DFT results

Within r²SCAN+rVV10, the rubidium potassium zinc phosphide RbKZn2P2 (P-3m1, No. 164) is found to have a volume of 24.7 Å³ per atom.

the manganese zirconium vanadium oxide MnZrV2O6 (P1, No. 1) was studied in r²SCAN+U, where its volume equals 11.1 Å³ per atom.

the bismuth indium gallium sulfide BiIn2GaS6 (C2/c, No. 15) was studied in r²SCAN+rVV10, where its volume equals 25.0 Å³ per atom.

SrBi2F8 (C2/m) was studied in DFT-r2SCAN, where its volume equals 14.3 Å³ per atom.